F on O's site in amorphous In-Ga oxide (In:Ga = 1:1), at an O site originally bonded to Ga at 1.85 Å, Ga at 1.88 Å, Ga at 2.04 Å; r2SCAN (remark: a learned potential made the glass; not checked against measurements; one site in one model; includes a lasting rearrangement of the glass; in a larger cell the conduction band may take its electrons); trap depth Ec − Et (1+/1-): -1.57 eV
monoclinic hafnium oxide (space group P21/c, #14), Cu substitutional on Hf (CuHf), net spin 2 μB at charge -1 and 1 μB at charge -2, in a metastable form at charge -2; HISS (remark: the spin is unsure; such values missed their lab check); Franck–Condon energy EFC in final charge state -1, from the ground-state geometry of initial charge state -2: 1.02 eV; Huang–Rhys S of the final charge state -1 after a vertical transition at the geometry of charge state -2: 23; ħΩ (charge -1, -1/-2 configuration coordinate): 38 meV; Franck–Condon energy EFC in final charge state -2, from the ground-state geometry of initial charge state -1: 1.08 eV; Huang–Rhys S of the final charge state -2 after a vertical transition at the geometry of charge state -1: 25; ħΩ (charge -2, -1/-2 configuration coordinate): 37 meV